DFT results

According to SevenNet-l3i5 (machine-learned potential), cubic Co₃O₄ (-2.25% biaxial strain parallel to (111), zero out-of-plane strain) (remark: not the ground state) has an E_strained − E_unstrained of 18.68 meV atom⁻¹ and an average of the two in-plane principal stresses (tension taken as positive) of -16.46 GPa.

At the PBE level, Cs2AgSbCl6 double perovskite (space group Fm-3m) (-1.5% biaxial strain in the (001) plane) shows an E_strained − E_unstrained of 2.333 meV atom⁻¹ and an average of the two in-plane principal stresses (tension taken as positive) of -0.814 GPa.

At the PBEsol level, rhombohedral Y₂Ni₂BiSb (space group R3m, no. 160) (biaxially strained by +1.5% in the (0001) plane) shows an E_strained − E_unstrained of 4.895 meV atom⁻¹ and an average of the two in-plane principal stresses (tension taken as positive) of 2.519 GPa.

According to MEAM (force field), hexagonal close-packed Y (biaxially strained by -1.2% in the (0001) plane) has an E_strained − E_unstrained of 2.679 meV atom⁻¹ and an average of the two in-plane principal stresses (tension taken as positive) of -1.102 GPa.

At the PET-MAD-S 1.6 (machine-learned potential) level, ferroelectric LiNbO3 (space group R3c) (+1.5% biaxial strain in the (0001) plane) shows an E_strained − E_unstrained of 3.246 meV atom⁻¹ and an average of the two in-plane principal stresses (tension taken as positive) of 3.066 GPa.

At the rigid-ion Morse (force field) level, SnSi3O8 (space group P2/m) (-0.75% uniaxial strain along [001]) shows an E_strained − E_unstrained of 0.529 meV atom⁻¹ and a uniaxial stress (+ tensile, − compressive) of -2.468 GPa.

According to PBE, orthorhombic PbSnSTe (space group Pmmn, no. 59) ([001] axis strained uniaxially by +2.4%) has an E_strained − E_unstrained of 2.389 meV atom⁻¹ and a uniaxial stress (+ tensile, − compressive) of 1.014 GPa.

At the GFN1-xTB (tight binding) level, Ti2CN (space group P4/mmm) (+0.8% uniaxial strain along [100]) shows an E_strained − E_unstrained of 0.657 meV atom⁻¹ and a uniaxial stress (+ tensile, − compressive) of 2.527 GPa.

According to PET-OMAD-S (machine-learned potential), rhombohedral V₂WNb₂C₅ (space group R3̄m, no. 166) (biaxially strained by -1% in the (0001) plane) has an E_strained − E_unstrained of 2.969 meV atom⁻¹ and an average of the two in-plane principal stresses (tension taken as positive) of -4.867 GPa.

At the MEAM (force field) level, hcp Rh ([0001] axis strained uniaxially by -0.5%) shows an E_strained − E_unstrained of 0.495 meV atom⁻¹ and a uniaxial stress (+ tensile, − compressive) of -2.365 GPa.

According to PET-OMAD-S (machine-learned potential), monoclinic NbWTi₂O₈ (space group P2/m, no. 10) (biaxially strained by -1% in the (010) plane) has an E_strained − E_unstrained of 2.541 meV atom⁻¹ and an average of the two in-plane principal stresses (tension taken as positive) of -3.822 GPa.

At the PET-OMAD-S (machine-learned potential) level, Sr3P4 (space group Fdd2) (+3% uniaxial strain along [001]) shows an E_strained − E_unstrained of 4.989 meV atom⁻¹ and a uniaxial stress (+ tensile, − compressive) of 2.052 GPa.

At the PET-OMat-S (machine-learned potential) level, trigonal ordered Hg₀.₅Zn₀.₅S (space group P3m1, no. 156) (biaxially strained by +3% in the (112̄0) plane) shows an E_strained − E_unstrained of 12.52 meV atom⁻¹ and an average of the two in-plane principal stresses (tension taken as positive) of 2.828 GPa.

At the SevenNet-0 (machine-learned potential) level, an atomically thin sheet of Ca₂FeO₃Cl (-2% equibiaxial in-plane strain) shows an E_strained − E_unstrained of 7.399 meV atom⁻¹ and an average in-plane stress (tensile positive) of -5.748 N/m.

According to PET-MAD-S 1.6 (machine-learned potential), AuCu3-type ScIn₃ (biaxially strained by +2% in the (001) plane) has an E_strained − E_unstrained of 4.498 meV atom⁻¹ and an average of the two in-plane principal stresses (tension taken as positive) of 1.602 GPa.

According to PET-MAD-S 1.6 (machine-learned potential), monoclinic Ag₂PbSnS₄ (space group C2/m, no. 12) ([100] axis strained uniaxially by +1.6%) has an E_strained − E_unstrained of 0.793 meV atom⁻¹ and a uniaxial stress (+ tensile, − compressive) of 0.748 GPa.

At the r2SCAN level, triclinic Sn₂Si₄CGe₅ (space group P1, no. 1) (+4.5% shear deformation between [001] and [010]) shows an E_strained − E_unstrained of 7.643 meV atom⁻¹ and a shear stress component of 2.570 GPa.

At the MACE-MPA-0 (machine-learned potential) level, cubic FePtNi₆ (space group Fm3̄m, no. 225) (biaxially strained by +1% in the (111) plane) shows an E_strained − E_unstrained of 3.049 meV atom⁻¹ and an average of the two in-plane principal stresses (tension taken as positive) of 4.041 GPa.

According to PET-OMat-S (machine-learned potential), hexagonal MoNbN₂ (space group P6̄m2, no. 187) ([0001] axis strained uniaxially by -1.6%) has an E_strained − E_unstrained of 3.495 meV atom⁻¹ and a uniaxial stress (+ tensile, − compressive) of -6.744 GPa.

According to PET-OMat-S (machine-learned potential), rock salt ZnO (biaxially strained by +0.8% in the (001) plane) has an E_strained − E_unstrained of 0.604 meV atom⁻¹ and an average of the two in-plane principal stresses (tension taken as positive) of 1.186 GPa.

At the MACE-MPA-0 (machine-learned potential) level, orthorhombic MgCoGeO₄ (space group Imma, no. 74) (biaxially strained by +1% in the (010) plane) shows an E_strained − E_unstrained of 1.848 meV atom⁻¹ and an average of the two in-plane principal stresses (tension taken as positive) of 2.765 GPa.

According to PBE, trigonal ordered In₀.₇₅Ga₀.₂₅N (space group P3m1, no. 156) ([0001] axis strained uniaxially by -0.8%) has an E_strained − E_unstrained of 0.636 meV atom⁻¹ and a uniaxial stress (+ tensile, − compressive) of -1.605 GPa.

At the SevenNet-l3i5 (machine-learned potential) level, a sheet of GeBiSbTe4 (+1.5% uniaxial strain along a shortest lattice vector) shows an E_strained − E_unstrained of 0.829 meV atom⁻¹ and a uniaxial membrane stress (negative in compression) of 0.769 N/m.

At the r2SCAN level, trigonal ordered Ge₀.₇₅Si₀.₂₅ (space group P3̄m1, no. 164) (biaxially strained by +2% in the (112̄0) plane) shows an E_strained − E_unstrained of 10.16 meV atom⁻¹ and an average of the two in-plane principal stresses (tension taken as positive) of 3.599 GPa.